DFT results

Sr2Pt4Ga3Bi (#21) was studied in HSE06, where its DOS near E_F (about ±0.4 eV) equals 0.353 states/eV per atom. The point defect As_Si (next to 3 Co and 1 Ni) in TaCoNiSi3 (#160) (substitution level 1/12) was studied in LDA, where its DOS near E_F (about ±0.4 eV) equals 0.357 states/eV per atom. Within PBEsol, the point defect Cu_Rh in Sc4Rh2CoZn (#166) (substitution level 1/8) is found to have a DOS near E_F (about ±0.4 eV) of 0.554 states/eV per atom. Ta2IrNiSi4 (Pm) was studied in r2SCAN, where its DOS near E_F (about ±0.4 eV) equals 0.316 states/eV per atom.